Simulation summary

a free-standing rock-salt (Fm-3m) AlN(110) slab with 3 cation layers (clean surface) was studied in HSE06 on r²SCAN+rVV10 geometries (remark: not checked against measurements), where its energy of the crystal that it was cut from relative to the bulk wurtzite (P63mc) phase equals 313.3 meV per cation.
Within HSE06 on r²SCAN+rVV10 geometries, a free-standing rock-salt (Fm-3m) ZnO(110) slab with 7 cation layers (clean surface) (remark: not checked against measurements) is found to have an energy of the crystal that it was cut from relative to the bulk wurtzite (P63mc) phase of 265.5 meV per cation.